| Formula | Space group | Method | Mean atomic volume [Å³ per atom] |
|---|---|---|---|
| Hf5Bi4 | I4/m | DFT-r2SCAN | 26 |